DFT results

- cyclo[C(C(CH2)2)CHCHC(CH3)CHCH] adsorbed on Ru(10-15): rev-vdW-DF2 shortest C–Ru bond length between adsorbate and surface 2.12 Å, largest C-C bond length inside the adsorbate 1.51 Å